First-principles data

gaseous InMe3(thf), name: trimethyl(tetrahydrofuran)indium; PBE0-D3(BJ)//ωB97X-D3(BJ) (remark: not checked against measurements; the ion is at best metastable); anion vertical detachment energy (the anion is in loosely held pieces): 1.13 eV